First-principles data

According to r2SCAN, Cl at the Σ9 (221)[1-10] symmetric tilt grain boundary in fcc Rh (substituting for Rh, 4.62 solute atoms per nm²) (remark: the solute changed the boundary's structure) has a shortest chlorine-rhodium distance of 2.27 Å, a minimum Cl-Cl internuclear distance of 2.69 Å, a q_Bader(Cl solute) of -0.40 e and an increase in normal expansion over the pure, solute-free grain boundary of 0.01 Å.